interstitial H near the Al₂O₃/InP(001) interface, the InP being In-terminated, 0.3 Å into the InP from interface 2, the lower cation-terminated (001) face of InP against Al2O3, bonded to 1 O at charge +1, bonded to 1 O at charge -1 / HISS (remark: one site in one model; one charge is only metastable; includes a wider rearrangement of the stack; the H stays a proton, with its electrons on the stack's own atoms; not converged with the cell's size; the same calculation in HSE06 missed its lab check) / transition level above valence band of InP (0/-1) 1.93 eV